PET-OMat-S (machine-learned potential) gives a neutral Sr-on-Zr antisite in Sr2ZrSnO6 (I4/m) (40-atom cell, from the pure elements) a defect formation energy of 8.3 eV.
PBE gives a neutral interstitial H atom in cubic MgZnAl4O8 (F-43m, No. 216) (28-atom supercell, referenced to the pure elements) a defect formation energy of 3.1 eV.